Simulation summary

ωB97X-D3(BJ) predicts that the gas-phase abstraction MoO2I2 + SiCl3 → MoO2I + SiCl3I has a reaction entropy at 298 K and 1 bar of 9.7 J/(mol K) and a zero-point contribution to the reaction enthalpy of -0.3 kJ/mol.
ωB97M-V/SMD//B3LYP-D4 with 12 explicit outer waters gives [Pb(NH3)4(H2O)]²⁺(aq) (roughly square pyramidal, singlet) a total intrinsic atomic orbital charge on the outer waters of 0.17 e.
LAK on r2SCAN geometries gives a Ga atom (bonded to 5 O at 1.90 to 2.02 Å) in amorphous InGaZnO4 (cooled at 3 K/ps) (defect-free, quenched sample 8) (remark: such values missed their lab check; a learned potential made the glass) a quadrupole coupling C_Q of ⁷¹Ga of 10.3 MHz.
DFT-PBEsol gives wurtzite-structure AlN containing 16.7 at.% zinc and 16.7 at.% hafnium relative to total cations ((0001) film, +1% biaxial strain, one Al32Zn8Hf8N48 SQS, single-domain) (remark: the same calculation in r2SCAN+rVV10 missed its lab check) a piezoelectric constant d33,f of a clamped film (along its normal) of 11.55 pm/V.
HSE06 on r2SCAN geometries gives an In atom (neighbours O at 2.04, 2.07, 2.09 and 2.14 Å; nearest metal Zn at 3.29 Å; 2.37 Å from the defect) at an O vacancy (charge +1; the missing O was bonded to 2 In, 1 Ga and 1 Zn; nearest metals In at 2.1 Å, Zn at 2.2 Å, In at 2.4 Å, Ga at 3.0 Å and Zn at 3.1 Å) in In-Ga-Zn oxide (amorphous, 1:3:2 metal atomic ratio) (remark: a learned potential made the glass; this form is never the stable one in HSE06) a net s spin on the atom (in its PAW sphere) of 0.005 electrons, a net p spin on the atom (in its PAW sphere) of 0.004 electrons and a net d spin on the atom (in its PAW sphere) of 0.003 electrons.
r2SCAN+rVV10 predicts that one N2 molecule in amorphous Si2N2O (remark: not checked against measurements; a learned potential made the glass; for the intact gas, which may also react with the glass) has a solution energy at the lowest site (from the free gas, negative if bound, median over 5 cells) of 0.24 eV and a solution energy at the lowest site with zero-point energy (from the free gas, negative if bound, median over 5 cells) of 0.29 eV.
PBE0-D3(BJ) on r2SCAN+rVV10 geometries gives the reaction Si-CH3 + NH3 → Si-NH2 + CH4 of one molecule with one Si-CH3 bond in hydrogenated amorphous silicon carbide (SiC:H) with 42% H (modelled as Si40C44H60) (at one 1.85 Å bond picked for a low transition state, with the attacked Si bonded to 4 C, and the leaving C to 3 H and 1 Si at angles of 105°, 111° and 116° to the bond) (remark: barely checked against measurements; the glass is a bond-switching model; probably about 0.2 eV too low, to judge by coupled cluster on molecules) a transition-state energy (relative to the free gas and the empty glass) of 1.78 eV and an activation barrier (from the molecule's lowest state beside the bond) of 2.01 eV.
DFT-PBEsol gives ScFeB4 (Pbam) (r2SCAN structure, axes c < a < b) a ballistic conductance per area (across the (111) plane) of 0.352 ×10¹⁵ S/m².